Calculated properties

Calculations on HgSr4Si (space group Pmc21, #26) with r2SCAN (remark: the magnetic order is undecided) yield a largest local moment of 0.03 μ_B, a saturation magnetisation μ_0M_s of 0.01 T and an absolute value of the spin polarization at EF of 5 %.
Calculations on RaTl (space group Cmcm) with r2SCAN yield a largest local moment of 0.18 μ_B, a saturation magnetisation μ_0M_s of 0.00 T, an absolute value of the spin polarization at EF of 0.00 % and a min(E_non-FM) − EFM of -31 meV per magnetic atom.
With r2SCAN+U, we obtain for Mn3Ni2Mg3O8 (space group R-3m, #166) a largest local moment of 4.25 μ_B, a saturation magnetisation μ_0M_s of 0.37 T and a min(E_non-FM) − EFM of -55 meV per magnetic atom.
Calculations on TiBaHO2 (space group P4/mmm, #123) with r2SCAN yield a largest local moment of 0.62 μ_B, a saturation magnetisation μ_0M_s of 0.00 T, an absolute value of the spin polarization at EF of 0.00 % and a min(E_non-FM) − EFM of -20 meV per magnetic atom.